Calculated properties

We ran r²SCAN+rVV10 on the reaction [C4H11O2Si]* + Mo(CO)6 → [C4H11O2Si]Mo(CO)5* + CO at a full inhibitor layer of butyltrihydroxysilane (bound by Si(nBu)(OH)3 + H* → SiC4H11O2* + H2O; 2.8 per nm²), less one molecule per cell, on a-SiO2 (4.1 OH/nm²) (slab cell with a surface area of 1.45 nm²) (remark: one patch of a glass that a learned potential made; the slab has a lower form) and found that its d_TS(Mo–O), reacting atoms is 2.83 Å and its d_TS(Mo–C), reacting atoms is 2.83 Å. When the reaction [C2F3O2]* + MoO2Cl2 → Cl* + [C2F3O2]MoO2Cl* at a full inhibitor layer of CF3COOH (bound by CF3COOH + OH* → C2O2F3* + H2O; 3.6 per nm²) on amorphous Al2O3 with 7.2 OH per nm² (1.11 nm² cell) is calculated with r²SCAN+rVV10 (remark: one patch of a glass that a learned potential made; the slab has a lower form), the d_TS(Mo–O), reacting atoms is 2.26 Å, the d_TS(Cl–Al), reacting atoms is 2.42 Å, the d_TS(Mo–Cl), reacting atoms is 2.55 Å and the d_TS(O–Al), reacting atoms is 2.36 Å.